First-principles data

Cr3Sn2S8 (C2/m) by GGA-PBEsol -> mean first-shell distance at the S site 2.460 Å
CdMg2GeS4 (Cm) by rev-vdW-DF2 (remark: doubtful: the result may have an error that comes from the set-up or the analysis) -> mean first-shell distance at the S site 2.638 Å
Bi2S3O10 (C2/c) by r²SCAN -> mean first-shell distance at the S site 1.524 Å
C3H5ClN2S (P21/c) by HSE06+D3 -> mean first-shell distance at the S site 1.366 Å
C2H6S6 (P21/c) by r²SCAN+D3(BJ) -> mean first-shell distance at the S site 1.645 Å
BiSbS3 (C2/m) by GGA-PBEsol -> mean first-shell distance at the S site 2.795 Å
PdNb2S4 (C2/m) by GGA-PBEsol -> mean first-shell distance at the S site 2.499 Å
BiAu3S4 (C2/m) by r²SCAN -> mean first-shell distance at the S site 2.667 Å